Within r2SCAN meta-GGA, Ti2NiAu (space group No. 99) (-2.4% equibiaxial strain in (100)) is found to have a density of states N(E) averaged over approximately E_F ± 0.2 eV of 0.746 states/eV per atom, an average electron speed at the Fermi level of 2.925 10⁵ m/s, a strain-induced change in total energy of 10.35 meV per atom and a mean in-plane stress (negative in compression) of -4.422 GPa. Within optB88-vdW, MoTiSiGe3 (space group No. 5) ((010) in-plane biaxial strain of -2.25%, no out-of-plane cell relaxation) is found to have a density of states N(E) averaged over approximately E_F ± 0.2 eV of 0.399 states/eV per atom, a strain-induced change in total energy of 18.62 meV per atom and a mean in-plane stress (negative in compression) of -9.078 GPa. Within r2SCAN+rVV10, TaNi6Sn (space group P4/mmm) is found to have a density of states N(E) averaged over approximately E_F ± 0.2 eV of 0.539 states/eV per atom. Within r2SCAN meta-GGA, InB3N3As (space group P3m1) is found to have a density of states N(E) averaged over approximately E_F ± 0.2 eV of 0.154 states/eV per atom. TaW3Ru2 (space group No. 65) (in the unit cell of TaW3Ag2) was studied in DFT-LDA, where its density of states N(E) averaged over approximately E_F ± 0.2 eV equals 1.322 states/eV per atom. NiAs-type NbS was studied in DFT-LDA, where its density of states N(E) averaged over approximately E_F ± 0.2 eV equals 0.641 states/eV per atom and its average electron speed at the Fermi level equals 5.497 10⁵ m/s. SrZnInAl2 (space group No. 44) (in the unit cell of SrZnInGa2) was studied in WC, where its density of states N(E) averaged over approximately E_F ± 0.2 eV equals 0.281 states/eV per atom. NbCoP (space group No. 189) was studied in SOGGA, where its density of states N(E) averaged over approximately E_F ± 0.2 eV equals 0.792 states/eV per atom. hR24-WB3 was studied in DFT-LDA, where its density of states N(E) averaged over approximately E_F ± 0.2 eV equals 0.095 states/eV per atom. Within HSE06 hybrid DFT, Zn2As (space group P4/nmm) is found to have a density of states N(E) averaged over approximately E_F ± 0.2 eV of 0.275 states/eV per atom. Mo3AlNi2 (space group No. 156) was studied in HISS, where its density of states N(E) averaged over approximately E_F ± 0.2 eV equals 0.484 states/eV per atom. CdWN2 (space group No. 186) was studied in rev-vdW-DF2, where its density of states N(E) averaged over approximately E_F ± 0.2 eV equals 0.172 states/eV per atom. Within MN15-L, NiSn4 (space group I4/mmm) (-2.4% biaxial strain in the (001) plane) is found to have a density of states N(E) averaged over approximately E_F ± 0.2 eV of 0.430 states/eV per atom. Within PBEsol+SOC, BaScB2O6 (space group R-3) is found to have a density of states N(E) averaged over approximately E_F ± 0.2 eV of 0.539 states/eV per atom. Within TPSS, TaPt (space group No. 123) is found to have a density of states N(E) averaged over approximately E_F ± 0.2 eV of 0.569 states/eV per atom and an average electron speed at the Fermi level of 6.213 10⁵ m/s. Ti2Pt2Ni2InAl (space group P-4m2) (+0.5% uniaxial strain along [001]) was studied in OFR2, where its density of states N(E) averaged over approximately E_F ± 0.2 eV equals 0.791 states/eV per atom. Within DFT-LDA, Sc3RhAl3Sn2 (space group No. 189) is found to have a density of states N(E) averaged over approximately E_F ± 0.2 eV of 0.321 states/eV per atom. Within HSE06 hybrid DFT, Lu2PtO2 (space group No. 139) (remark: doubtful) is found to have a density of states N(E) averaged over approximately E_F ± 0.2 eV of 0.058 states/eV per atom. Within DFT (PBEsol), TaWTi (space group No. 38) is found to have a density of states N(E) averaged over approximately E_F ± 0.2 eV of 1.154 states/eV per atom, a G_VRH of 72.43 GPa, a Young's modulus (Voigt–Reuss–Hill average) of 194.3 GPa, a Drude plasma energy ħω_p averaged over directions of 5.584 eV, a direction-averaged resistivity scaling figure of merit (ρ_0λ) of 7.023 10⁻¹⁶ Ω m² and a Poisson's ratio from the Hill-averaged bulk and shear moduli of 0.341. Co2PtNi (space group I4/mmm) (-2% biaxial strain in the (100) plane) was studied in DFT (PBEsol), where its density of states N(E) averaged over approximately E_F ± 0.2 eV equals 1.106 states/eV per atom, its average electron speed at the Fermi level equals 3.004 10⁵ m/s, its spin polarization near the Fermi level equals -69.13 %, its largest on-site spin moment equals 1.747 μ_B, its strain-induced change in total energy equals 9.741 meV per atom and its mean in-plane stress (negative in compression) equals -6.925 GPa. Within DFT (PBEsol), TiTaNb2N4 (space group P4mm) is found to have a density of states N(E) averaged over approximately E_F ± 0.2 eV of 0.430 states/eV per atom, a G_VRH of 156.6 GPa, a Young's modulus (Voigt–Reuss–Hill average) of 405.6 GPa, an elastic stiffness constant C11 of 530.1 GPa, an elastic stiffness constant C12 of 289.3 GPa and an elastic stiffness constant C13 of 194.2 GPa. Within DFT (PBEsol), Mo2TaSi3 (space group No. 38) is found to have a density of states N(E) averaged over approximately E_F ± 0.2 eV of 0.505 states/eV per atom. Within SOGGA, Ge7C (space group No. 38) is found to have a density of states N(E) averaged over approximately E_F ± 0.2 eV of 0.138 states/eV per atom. Within r2SCAN+D3(BJ)+SOC, orthorhombic RuB2 is found to have a density of states N(E) averaged over approximately E_F ± 0.2 eV of 0.192 states/eV per atom.